First-principles data

Q: What does r2SCAN with HSE06 band edges give for a substitutional tin impurity at the arsenic site (SnAs) in CuAu-ordered Ga$_{0.5}$Al$_{0.5}$As (chemically ordered alloy, elemental reservoirs (Δμ$_{i}$ = 0 for all species)) (remark: not checked against measurements)?
A: The formation energy with Fermi level in mid gap is 2.13 eV and the most stable charge with Fermi level in mid gap is -1 e.